First-principles data

Compound & Space group & Theory & Remark & Energy of mixing ΔE$_{mix}$ (reference states: V$_{2}$Mo$_{8}$Ge$_{3}$Si$_{3}$ and Ta$_{2}$Mo$_{8}$Ge$_{3}$Si$_{3}$, both in space group C2) [meV per atom] \\
\hline
Mo$_{8}$VTaGe$_{3}$Si$_{3}$ & No. 5 & r²SCAN+rVV10 & doubtful: it includes the strain energy of another functional's geometry & -4.310 \\